First-principles data

DFT-HSE06 run on tetragonal ScHfGa6 [No. 123], neutral Hf_Sc center, 32-atom cell (remark: doubtful) finished: average DOS within approximately ±0.4 eV of the Fermi level = 0.284 states/eV per atom
GFN1-xTB (tight binding) run on monoclinic Ge9C [No. 8] finished: average DOS within approximately ±0.4 eV of the Fermi level = 0.066 states/eV per atom